HSE run on ZnGaInO₄ in P2/m, Os atom occupying a Ga lattice site (Os_Ga), Ga and Zn ordered in rows, charge +2, spin 1/2, about Cs symmetry, nucleus: Os with 5 O at 1.82 to 2.06 Å, part of the defect and with the most spin (remark: transition-metal guests' couplings missed their lab check; the orbital term is left out, and may be large; the isotropic part lacks core polarization; in a test radical the isotropic part was over 25% off the all-electron value) finished: axial ¹⁸⁹Os hyperfine coupling b (A∥ = a + 2b) = -83.4 MHz